Calculated properties

The (010) facet of Cd$_{2}$BeSeTe$_{2}$ [No. 44] (4.3 Å thick film) was studied in r²SCAN, where its surface energy equals 0.26 J/m2. Within HSEsol, the (100) surface of SrFeB [P4/nmm] (3.7 Å film) (remark: doubtful) is found to have a work function of 3.40 eV. The (010) facet of intermetallic NiCu$_{2}$Al$_{2}$ [No. 8] (5.3 Å thick film) was studied in HISS, where its calculated band gap equals 0.00 eV. A neutral missing Zr atom (VZr) in intermetallic Zr$_{4}$MoIr$_{3}$ [No. 139] (32-atom host supercell, chemical potentials taken from the elemental phases) was studied in vdW-DF2 (remark: doubtful: it includes the strain energy of another functional's geometry), where its formation energy equals 2.10 eV. Within r²SCAN, the (010) facet of ordered Pt$_{3}$Ge$_{1.5}$Si$_{0.5}$ [No. 38] (3.5 Å thick film) is found to have a mean distance to the nearest neighbour of 2.370 Å, a distance between the film's outermost nuclei of 3.789 Å and a shortest distance between two atoms of 2.273 Å. Within PBEsol, AgCu$_{3}$Si$_{2}$Se$_{6}$ [No. 1] is found to have an energy of mixing from Cu2SiSe3 and Ag2SiSe3 in the Cm structure of 5.564 meV/atom. AlIn$_{4}$P$_{4}$Sb [No. 44] was studied in PBEsol, where its calculated smallest direct gap equals 0.281 eV. B substituting for Li in ilmenite-type LiNbO3 [R-3] (12.5% B) was studied in sX-LDA, where its calculated widest gap near the Fermi level equals 4.552 eV and its calculated gap between filled and empty levels equals 0.514 eV. When undoped LiNbO3 (R3c) is measured, the optical gap is 3.78 eV. Within r²SCAN, substitutional Co on the Pt site (CoPt) in intermetallic Pt$_{3}$In$_{8}$Ga [No. 221] (1 out of 6) is found to have a lattice constant a of 6.415 Å, a mean distance from the doped site to its 8 nearest neighbours of 2.666 Å and a change in volume per atom of -1.385 %. A neutral vanadium antisite on the Cu site (2-fold site) in vesignieite BaH$_{2}$Cu$_{3}$V$_{2}$O$_{10}$ [No. 12] (periodic cell with 36 atoms) was studied in r2SCAN+D3(BJ)-ATM (remark: not the ground state; doubtful: differences from other cells or methods may come from unequal k-meshes, smearings or other settings), where its largest spin moment on one atom equals 1.571 μB. The (001) facet of hafnium antimonide Hf$_{2}$Sb [No. 139] (4.7 Å thick film) was studied in HSE06, where its density of states within about 0.2 eV of the Fermi level equals 0.789 states/eV per atom. The (010) facet of Ag$_{2}$SiTe$_{3}$ [No. 9] (6.6 Å thick film) was studied in r2SCAN+D3(BJ)-ATM, where its calculated smallest direct gap equals 0.506 eV. Within LDA, the barium iron tantalum oxide Ba$_{2}$FeTaO$_{6}$ [No. 123] (remark: not the ground state) is found to have a density of states within about 0.4 eV of the Fermi level of 0.217 states/eV per atom, a spin polarisation near the Fermi level of -43.23 % and a largest spin moment on one atom of 3.353 μB. Within HISS, the (010) surface of La2NiRuO6 [P21/c] (5.6 Å film) (remark: doubtful: the run may have ended in a false, metastable or unconverged electronic or spin state) is found to have an electron affinity of 3.25 eV. Within HSE06, a neutral Ir antisite on the Pt site (IrPt) (next to 2 Ir and 10 Pt) in intermetallic IrPt$_{7}$ [No. 225] (supercell of 32 atoms, under platinum-rich conditions) (remark: doubtful: it includes the strain energy of another functional's geometry) is found to have a formation energy of -0.31 eV. The (11-20) facet of TiSi$_{2}$C$_{3}$ [No. 156] (9.4 Å thick film) was studied in r2SCAN+rVV10, where its electron affinity equals 3.87 eV. Within PBEsol, the (100) facet of iridium fluoride IrF$_{4}$ [No. 43] (7.0 Å thick film) (remark: doubtful) is found to have a largest spin moment on one atom of 1.326 μB. A neutral Sc antisite on the Ga site (ScGa) (next to 2 Co, 7 Ga and 2 Sc) in intermetallic Sc$_{2}$CoNiGa$_{10}$ [No. 123] (periodic cell with 28 atoms) was studied in MS1, where its density of states within about 0.4 eV of the Fermi level equals 0.352 states/eV per atom. Within SevenNet-l3i5 (machine-learned potential), a neutral missing K atom (VK) in potassium copper phosphide K$_{2}$CuP [No. 63] (32-atom host supercell, chemical potentials taken from the elemental phases) is found to have a formation energy of 0.47 eV. Au2SeSO8 [P-4, #81] was studied in MACE-MPA-0 (machine-learned potential), where its volume equals 15.6 Å³/atom. the strontium iron tin oxide Sr$_{3}$FeSn$_{2}$O$_{9}$ [No. 164] was studied in MS-PBEl, where its magnetic moment equals 0.13 μB/atom. W substituting for Zn in wurtzite-stannite Cu2ZnGeS4 [Pmn21] (1 in 4) was studied in vdW-DF-cx (remark: doubtful: it includes the strain energy of another functional's geometry), where its substitution energy equals 2.96 eV. Within optB88-vdW, the (010) facet of intermetallic Ag$_{2}$In$_{5}$Sn [No. 8] (6.4 Å thick film) is found to have a work function of 4.21 eV. Within HSE06, the (001) facet of intermetallic MoCoNi$_{2}$ [No. 63] (8.3 Å thick film) is found to have a density of states within about 0.2 eV of the Fermi level of 0.565 states/eV per atom.